ωB97M-V/SMD//B3LYP-D4 with no outer waters predicts that Ag(C3H4N2)(H2O)2⁺ (aq) (T-shaped, singlet, ligand bound by 1 ring N, protonated at ring N; ligand, in any protonation state: imidazole) has a ligand ring N–Ag Wiberg bond order of 0.29, a minimum Ag–water Wiberg bond order of 0.04 and a maximum silver–water bond order (Wiberg) of 0.16.